First-principles data

| Crystal | Space group | Case | Functional | Result | expt. |
|---|---|---|---|---|---|
| BaLa2O4 | Fd-3m | - | r²SCAN | ion-clamped dielectric constant 3.71; lowest optical phonon frequency at Γ 69 cm^-1; frequency of the highest optical mode at the Γ point (LO–TO splitting included) 492 cm^-1 | - |
| CoIrP | F-43m | - | r²SCAN | α_sol (flat surface) 40 %; plasmonic FOM (−Re ε/Im ε) at 450 nm 0.00; reflectivity at 450 nm 42 %; 450 nm reflectivity contrast between light polarizations 0 points | - |
| TiH4As2O9 | I4, tetragonal | - | r²SCAN | net spin moment 0.00 μ_B/atom | - |
| SrCdTl2 | P4/mmm | - | PBEsol | average volume per atom 28.0 Å3/atom | - |
| AgBiS2 | R-3m, rhombohedral | - | r2SCAN, of the electrons alone | n 3.828; birefringence 0.473 | - |
| NaCl-type AgI | - | - | r2SCAN, of the electrons alone | n 2.541; birefringence 0.000 | AgI (iodyrite, P63mc): size of the birefringence = 0.01 (single crystal, at 589 nm); AgI (phase not stated): refractive index = 2.1 (infrared) |
| K3Tl5Cu12Te16 | P4/mmm, tetragonal | wavelength: 555, thickness: 200 | PBEsol, for the best-conducting or the mean polarisation | lowest plasmon energy (best-conducting or mean polarization) 1.72 eV | - |
| CuTh2Te6 | P21/m, monoclinic | - | r2SCAN+rVV10, from the Fermi surface | mean plasma frequency 3.77 eV | - |
| RhSbTe | P213, cubic | - | r²SCAN | hole effective mass in the heaviest direction 0.30 m₀; energy separation to the next band at the valence band maximum 0.71 eV; minimum CB to CB+1 separation ΔE_min around the CBM 0.00 eV; minimum energy spacing between the highest and second-highest valence bands near the band edge 0.42 eV; r2SCAN n-type Fermi surface complexity factor Nv*K* 4.9 | - |
| ScNi2Si2 | I4/mmm, tetragonal | - | phonons alone in PBEsol, at 300 K | electron MFP at 300 K 6.7 nm | - |
| Ba5H2O2I4 | Ama2, orthorhombic | - | r2SCAN+rVV10 | net spin moment 0.00 μ_B/atom | - |
| P4O7S | P1, triclinic | - | r2SCAN+rVV10 | calculated density 2.49 g/cm³; cohesive energy of the solid 4.81 eV per atom | - |
| Ba3Pd2Bi2S | P63/mmc, hexagonal | - | r²SCAN | spin polarization of the current (negative for minority spin) 0.0 %; minimum plasma frequency over all directions 0.16 eV; largest principal plasma frequency 4.16 eV; ρλ product 27.7 10⁻¹⁶ Ω m²; resistivity × electron MFP, best axis 18.5 10⁻¹⁶ Ω m²; root mean square Fermi velocity 5.32 10⁵ m/s | - |
| ZrGa3SiTe | P4/nmm, tetragonal | - | r2SCAN, for the best-conducting or the mean polarisation | lowest plasmon energy (best-conducting or mean polarization) 16.52 eV | - |
| NaZr2N3 | Immm, orthorhombic | - | PBEsol | net spin moment 0.00 μ_B/atom | - |
| LaTaO4 | C2/c, monoclinic | - | r²SCAN | net spin moment 0.00 μ_B/atom | - |